Rh11La4Ba2 in P-3m1, #164, (0001) surface plane
functional: DFT (PBE)
work function φ: 1.7 eV

BiRhLi in Pnma, #62, (101) surface plane
functional: r2SCAN+rVV10
work function φ: 3.9 eV